r²SCAN+rVV10 predicts that Bi₃SbS₆ (space group P2₁/m) has a volume of 25.8 Å³/atom.
r²SCAN gives LiRhSiO₄ (space group Pnma) a volume of 9.8 Å³/atom.
r²SCAN predicts that SrAcMgO₂(AsO₄) (space group Pnma) has a volume of 15.8 Å³/atom.
r²SCAN predicts that La2PaO3Te2 (space group P4/nmm) has a volume of 21.9 Å³/atom.